Computed values

Task: estimate the HSE result for TiCa2O4 (I4/mmm).
Answer: computed minimum vertical gap between the valence and conduction bands 3.76 eV

Q: What does r²SCAN+rVV10 give for a (10-17)-oriented surface of BiSr2Li3 (R-3m)?
A: The electron work function is 2.75 eV.

Task: estimate the r²SCAN+rVV10 result for Sr2GeO4 (strontium orthogermanate) (I4/mmm).
Answer: total magnetic moment per atom 0.00 Bohr magnetons per atom

Task: estimate the r²SCAN result for a neutral vacant Si site in 51R-silicon carbide.
Answer: total magnetic moment difference (cell with one vacancy minus perfect cell) 0.00 μ_B